First-principles data

Within DFT (r2SCAN), W3Al8 (C2/m) is found to have a density of states at the Fermi level with spin-orbit coupling of 0.07 per eV per atom and a cohesive energy including spin-orbit coupling of 4.87 eV atom⁻¹.
Within DFT (r2SCAN), MgTiPt6 (P4/mmm, no. 123) is found to have a density of states at the Fermi level with spin-orbit coupling of 0.69 per eV per atom and a cohesive energy including spin-orbit coupling of 5.45 eV atom⁻¹.
BaPt2In2 (C2/c, no. 15) was studied in DFT (r2SCAN), where its density of states at the Fermi level with spin-orbit coupling equals 0.51 per eV per atom.
Ir3PtGe6 (R3, no. 146) was studied in DFT (r2SCAN), where its density of states at the Fermi level with spin-orbit coupling equals 0.48 per eV per atom.
Within DFT (r2SCAN), Pt2AuZn6 (C2/m, no. 12) is found to have a density of states at the Fermi level with spin-orbit coupling of 0.24 per eV per atom.
Ag2Au9Ga4 (P-3m1, no. 164) was studied in DFT (r2SCAN), where its density of states at the Fermi level with spin-orbit coupling equals 0.33 per eV per atom.
ScCuAu4Al2 (R-3m) was studied in DFT (r2SCAN), where its density of states at the Fermi level with spin-orbit coupling equals 0.37 per eV per atom.
Within DFT (r2SCAN), Sr2PdAu3 (Pmm2, no. 25) is found to have a density of states at the Fermi level with spin-orbit coupling of 0.36 per eV per atom.